[WC] BiTiO3 [Pm-3m, No. 221]: electronic DOS in a window of about ±0.2 eV centered on the Fermi energy = 0.447 states/eV per atom